First-principles data

formula  space group  theory  formation energy [eV per atom]
Ta30Ir7Cu3  Pmmm  r2SCAN  -0.34
CuNb$_{2}$Te$_{4}$  Pm  r2SCAN  -0.45
Li$_{3}$C$_{2}$Br  Cm  r2SCAN  -0.58
GeTeSe  P2$_{1}$/c  r2SCAN+rVV10  -0.14
V$_{3}$Te$_{2}$Se  P6$_{3}$/mmc  r2SCAN+rVV10  -0.74
GeRu$_{2}$O$_{7}$  P2$_{1}$/c  r2SCAN+rVV10  -1.31
BaCr$_{2}$Te$_{4}$  C2/m  r2SCAN  -0.89
Mg2CrBi  P2/m  r2SCAN+rVV10  -0.10
Cu$_{2}$HfO$_{5}$  P2$_{1}$  r2SCAN  -1.72
Ta5O7  P4/mmm  r2SCAN+rVV10  -2.54
BiGaO$_{3}$  Pbcm  r2SCAN+U+rVV10  -1.73
Rh$_{2}$BeSi  Fm$\bar{3}$m  r2SCAN  -0.85